* CMo (space group P-6m2), vacancy-assisted indium migration, on the C sublattice, in a pair with one C vacancy: r²SCAN (remark: this method missed its lab check; an upper bound) activation energy of diffusion at a fixed vacancy concentration 2.13 eV
* NTa (space group P-62m), vacancy-assisted tin migration, on the Ta sublattice, in a pair with one Ta vacancy: optB86b-vdW on r2SCAN geometries (remark: the same calculation in r2SCAN missed its lab check; may not be converged with the cell's size) activation energy of diffusion at a fixed vacancy concentration 4.66 eV
* CHf (space group Fm-3m), vacancy-assisted palladium migration, on the Hf sublattice, in a pair with one Hf vacancy: r²SCAN (remark: this method missed its lab check; a lower path may be missing) activation energy of diffusion at a fixed vacancy concentration 3.66 eV
* AlRu (space group Pm-3m), vacancy-assisted yttrium migration, on the Al sublattice, in a pair with one Al vacancy: RPBE on r2SCAN geometries (remark: the same calculation in r2SCAN missed its lab check; a structure wasn't relaxed in its final electronic state; an upper bound; the vacancy wasn't relaxed in its final electronic state) activation energy of diffusion at a fixed vacancy concentration 2.68 eV